Simulation summary

rhombohedral CsBrF6 in R-3m / r2SCAN / formation energy -1.60 eV/atom
hexagonal AgCuSi in P-6m2 / r2SCAN / formation energy 0.24 eV/atom
tetragonal Mg4Ga4P3N in I4mm / r2SCAN / formation energy -0.38 eV/atom
orthorhombic GaAlAs2 in Pmc2_1 / PET-MAD-S 1.6+D3(BJ) (machine-learned potential) / formation energy -0.51 eV/atom
Mo3Ir in Pm-3n / HSE06 (remark: doubtful: it includes the strain energy of another functional's geometry) / formation energy -0.06 eV/atom
monoclinic InGaAl2P2Sb2 in P2 / MS2 / formation energy -0.27 eV/atom
monoclinic Ba2Bi2O2Se3 in C2/m / PBEsol / formation energy -1.56 eV/atom
monoclinic La3YAl4S12 in Pm / vdW-DF2 (remark: doubtful: it includes the strain energy of another functional's geometry) / formation energy -1.85 eV/atom
tetragonal Sr2PbSnO in P4/mmm / PBEsol / formation energy -1.24 eV/atom
tetragonal HfTiZnGa in I-4m2 / r2SCAN+SOC (remark: doubtful: it includes the strain energy of another functional's geometry) / formation energy -0.36 eV/atom
rhombohedral Sc5N4 in R-3m / r2SCAN+D3(BJ)-ATM / formation energy -2.02 eV/atom
tetragonal HfMo2VC4 in I4/mmm / TM (remark: doubtful: it includes the strain energy of another functional's geometry) / formation energy -0.34 eV/atom